First-principles data

free-standing Hf₀.₅Zr₀.₅O₂ slab (parent phase: tetragonal P42/nmc, orientation: (112), cation layers: 10), 3.6 x 3.6 x 5.2 Å reference cell for hkl, interleaved Hf and Zr planes, uncovered surfaces
functional: r²SCAN+rVV10
remark: this method missed its lab check; it may have no barrier to the lower form; only metastable
cation interlayer relaxation Δd_1,2 vs. bulk (counted from the surface inward, top and bottom averaged): -17.6 %
cation interlayer relaxation Δd_2,3 vs. bulk (counted from the surface inward, top and bottom averaged): 13.3 %
cation interlayer relaxation Δd_3,4 vs. bulk (counted from the surface inward, top and bottom averaged): -2.9 %
cation interlayer relaxation Δd_4,5 vs. bulk (counted from the surface inward, top and bottom averaged): 1.4 %
cation interlayer relaxation Δd_5,6 vs. bulk (counted from the surface inward, top and bottom averaged): 0.1 %

free-standing (001) slab of polar orthorhombic (Pca21) ZrO₂ with 8 cation layers, c as the polar axis, uptake of 2 H₂O per surface plus transfer of 1 H⁺ from the positive to the negative surface, cell area 27 Å²
functional: r²SCAN+rVV10
remark: not checked against measurements
relative change in interlayer spacing from the bulk value for cation layers 1 and 2 (layer 1 at the positive face of the polarisation): -0.3 %
relative change in interlayer spacing from the bulk value for cation layers 2 and 3 (layer 1 at the positive face of the polarisation): -0.6 %
relative change in interlayer spacing from the bulk value for cation layers 3 and 4 (layer 1 at the positive face of the polarisation): -0.2 %
relative change in interlayer spacing from the bulk value for cation layers 4 and 5 (layer 1 at the positive face of the polarisation): -0.2 %
relative change in interlayer spacing from the bulk value for cation layers 5 and 6 (layer 1 at the positive face of the polarisation): -0.2 %
relative change in interlayer spacing from the bulk value for cation layers 6 and 7 (layer 1 at the positive face of the polarisation): 0.1 %

a free-standing (211) film of 5 cation layers cut from antipolar orthorhombic (Pbca) HfO2, indexed on a 10.0 × 5.2 × 5.0 Å cell, at -3% biaxial strain, bare
functional: r²SCAN+rVV10
remark: this method missed its lab check
cation interlayer relaxation Δd_1,2 vs. bulk (counted from the surface inward, top and bottom averaged): 0.6 %
cation interlayer relaxation Δd_2,3 vs. bulk (counted from the surface inward, top and bottom averaged): 0.2 %

a free-standing (001) film of 6 cation layers cut from brookite (Pbca) TiO2, indexed on a 9.2 × 5.4 × 5.1 Å cell, with 2 HF taken up on each face per 50 Å² cell
functional: r²SCAN+rVV10
remark: not checked against measurements
cation interlayer relaxation Δd_1,2 vs. bulk (counted from the surface inward, top and bottom averaged): 0.4 %
cation interlayer relaxation Δd_2,3 vs. bulk (counted from the surface inward, top and bottom averaged): 0.2 %
cation interlayer relaxation Δd_3,4 vs. bulk (counted from the surface inward, top and bottom averaged): -0.4 %